We ran r²SCAN on ZnV2Te2O10 (space group #2) and found that its highest phonon frequency is 941 cm-1, its highest longitudinal phonon frequency at gamma is 941 cm-1, its mean phonon frequency is 375 cm-1, its Debye temperature of the mean phonon frequency is 720 K, its widest phonon gap is 11 cm-1 and its zero point energy is 69.8 meV/atom.